Simulation summary

According to r2SCAN on HSE06 geometries, Te on Si's site next to a vacancy of Si in diamond cubic Si (Fd-3m) (charge 0, spin 1, about C3v symmetry) (remark: such values missed their lab check; the ground state is unsure; not corrected for spin contamination) has a spin-spin contribution to the zero-field splitting D of 521 MHz and an absolute value of the rhombic ZFS parameter E (spin-spin part) of 0.00 MHz.

According to HSE06, N on C's site next to a vacancy of Si in 3C-SiC (F-43m) (3C polytype, charge -1, spin 1, about C3v symmetry) (remark: such values missed their lab check; not corrected for spin contamination) has a spin-spin contribution to the zero-field splitting D of 1963 MHz and an absolute value of the rhombic ZFS parameter E (spin-spin part) of 0.00 MHz.

At the r2SCAN on HSE06 geometries level, a pair made of a Hf atom occupying a Si lattice site and a N atom occupying an O lattice site in low quartz (SiO2) (q = +1, S = 1, approximate C1 symmetry) (remark: such values missed their lab check; not corrected for spin contamination) shows a spin-spin contribution to the zero-field splitting D of 52430 MHz and an absolute value of the rhombic ZFS parameter E (spin-spin part) of 164 MHz.

According to DD-PBE0 on HSE06 geometries, a Cd atom occupying an Al lattice site in alpha-Al2O3 (q = +1, S = 1, approximate C3 symmetry) (remark: such values missed their lab check; not corrected for spin contamination; values under 150 MHz may be the supercell's) has a spin-spin contribution to the zero-field splitting D of -24 MHz and an absolute value of the rhombic ZFS parameter E (spin-spin part) of 0.00 MHz.

At the PBEsol on HSE06 geometries level, a substitutional Y impurity in C (Fd-3m) (spin-3/2 defect with charge +2 in a roughly C_3v configuration) (remark: such values missed their lab check; the ground state is unsure; not corrected for spin contamination) shows a spin-spin contribution to the zero-field splitting D of 1125 MHz and an absolute value of the rhombic ZFS parameter E (spin-spin part) of 0.00 MHz.

According to PBEsol on HSE06 geometries, Ga on Al's site next to interstitial N in wurtzite AlN (P63mc) (charge +1, spin 1, about Cs symmetry) (remark: such values missed their lab check; not corrected for spin contamination; values under 150 MHz may be the supercell's) has a spin-spin contribution to the zero-field splitting D of 15859 MHz and an absolute value of the rhombic ZFS parameter E (spin-spin part) of 22 MHz.